Calculated properties

formula & space group & system & theory & remark & result & expt. \\
\hline
SrPtGa & P-6m2 & (11-20) surface, 4.3 Å film & MGGAC & - & work function Φ 3.14 eV & - \\
PtPdCu$_2$ & - & film with its surfaces parallel to the (110) planes, around 8 Å in thickness & OFR2 & - & DOS near E$_F$ (about ±0.2 eV) 1.469 states/eV per atom & - \\
PdNiSn & - & film with its surfaces parallel to the (010) planes, approximately 9 Å thick, indexed in the ordered unit cell, with Au on the outermost Pd sites & GGA-PBEsol & - & average nearest-neighbor distance 2.575 Å; thickness between the outermost atoms 7.788 Å; nearest-neighbor distance between a substituted site and the rest of the film 2.656 Å & - \\
VF$_3$ & Pm$\bar{3}$m, cubic & neutral vacant F site ($\mathrm{Va_{F}}$), periodic cell with 32 atoms & r2SCAN+rVV10 & - & DOS near E$_F$ (about ±0.4 eV) 0.338 states/eV per atom; spin polarization around the Fermi energy 100 %; net spin magnetic moment per cell 17 μ_B; maximum local spin moment 1.782 μ_B & - \\
K3NbO8 & I-42m & Rb substituting for K (8-fold site), 1 in 12 & LC-ωPBE & - & calculated widest band gap in the vicinity of the Fermi level 10.50 eV; calculated energy gap between occupied and unoccupied states 10.50 eV & - \\
AgAl2Te4 & P-42m & neutral Ag vacancy, 28-atom cell & HSE & - & DOS near E$_F$ (about ±0.4 eV) 0.188 states/eV per atom & - \\
La2YSb2 & P4/mbm & (101) surface, 7.7 Å film & r²SCAN & - & E$_{vac}$ − E$_{CBM}$ 3.18 eV & - \\
BeZn$_3$Se$_4$ & I$\bar{4}$2m, tetragonal & - & HSE & - & atomic volume 21.4 A^3/atom & - \\
Sc$_4$RhPt$_2$Pd & R$\bar{3}$m, rhombohedral & - & r²SCAN & - & DOS near E$_F$ (about ±0.4 eV) 0.559 states/eV per atom & - \\
GeO2 & Cc & - & GGA-PBEsol & - & calculated band-gap energy 3.50 eV & GeO2 (rutile, P42/mnm): optical gap 5.35 eV (direct-allowed transition) \\
GaAlAs$_2$ & P$\bar{3}$m1, trigonal & (11$\bar{2}$0) facet, d$_{slab}$ = 5.6 Å & r²SCAN & doubtful: the cell's symmetry or starting geometry may have kept it from a lower structure & DOS near E$_F$ (about ±0.2 eV) 0.453 states/eV per atom & - \\
V$_3$Ga$_2$C & P4$_1$32, cubic & Si atom occupying a Ga lattice site ($\mathrm{Si_{Ga}}$), 1 out of 8 & LDA & doubtful: it includes the strain energy of another functional's geometry & energy of substitution -0.07 eV & - \\
Cr$_4$AlTe$_8$ & F$\bar{4}$3m, cubic & (001) facet, d$_{slab}$ = 16.6 Å & HSE & - & calculated band-gap energy 0.00 eV & - \\
Hf$_3$Fe$_4$In & C2/m, monoclinic & - & PET-OMat-S (machine-learned potential) & - & atomic volume 15.2 A^3/atom & - \\
SrH$_4$N$_2$ & Fddd, orthorhombic & Sc atom occupying a Sr lattice site ($\mathrm{Sc_{Sr}}$), 1 out of 4 & HSE & doubtful & net spin magnetic moment per cell 0.500 μ_B; maximum local spin moment 0.025 μ_B & - \\
IrCo & - & film with its surfaces parallel to the (010) planes, t$_{film}$ ≈ 8 Å, surface ∥ parent {0001}_hex, Ru replacing the outermost Co & HSE & doubtful & work function Φ 5.16 eV & - \\
Ta$_2$NbWC$_4$ & P4mm, tetragonal & (110) facet, d$_{slab}$ = 4.4 Å & HSE & - & work function Φ 3.44 eV & - \\
Ta$_3$Nb$_2$Au & Cmmm, orthorhombic & - & LDA & doubtful: it includes the strain energy of another functional's geometry & ΔH$_f$ -0.05 eV atom⁻¹ & - \\
ScAg2Zn & P4mm & (110) surface, 11.7 Å film & GGA-PBEsol & - & DOS near E$_F$ (about ±0.2 eV) 0.602 states/eV per atom & - \\
PtGaGe & F$\bar{4}$3m, cubic & neutral Ge-on-Pt antisite ($\mathrm{Ge_{Pt}}$), supercell size: 24 atoms, reference: pure elements & SCAN+rVV10 & doubtful: it includes the strain energy of another functional's geometry & E$_f$ 2.25 eV & - \\
Ba$_2$V$_5$O$_9$ & P4/mmm, tetragonal & neutral Ba-on-vanadium antisite ($\mathrm{Ba_{V}}$) (6-fold site), periodic cell with 32 atoms & r²SCAN & - & mean outward displacement of first-shell atoms from the defect site 0.306 Å; largest displacement magnitude among host-lattice atoms 0.422 Å & - \\
BaAu$_2$GaGe & P4/nmm, tetragonal & (100) facet, d$_{slab}$ = 9.2 Å & r2SCAN+SOC & - & calculated band-gap energy 0.00 eV & - \\
BiSbSTe$_2$ & Cm, monoclinic & - & PET-OMAD-S+D3(BJ) (machine-learned potential) & - & bulk elastic modulus 47 GPa & - \\
ScWN$_3$ & P2$_1$/m, monoclinic & (001) facet, d$_{slab}$ = 15.0 Å & MS2 & - & ionization energy 5.42 eV & - \\